Simulation summary

Crystal	Space group	Case	Functional	Remark	me* [m_e]
orthorhombic BaSrRhH5	Imm2, #44	+2.4% uniaxial strain parallel to [100]	EV93	-	0.80
tetragonal Zr3GeO8	I-42m, #121	under an applied pressure of 1.5 GPa	GLLB-SC	doubtful	1.40
tetragonal AgGa2PSe2	I-4m2, #119	-	DFT (r2SCAN)	-	0.10
orthorhombic ordered MgSb0.5As1.5	Cmc21, #36	under an applied pressure of 2 GPa	DFT (r2SCAN)	-	0.37
monoclinic KNaUCl6	Cm, #8	-	DFT (r2SCAN)	doubtful	8.22
triclinic CuAgP2O4	P1, #1	-	DFT (r2SCAN)	-	1.61
C12F8N4S2	C2/m	-	r2SCAN+rVV10	doubtful	1.82
Tl2MnF4	I4/mmm	-	N12	-	0.48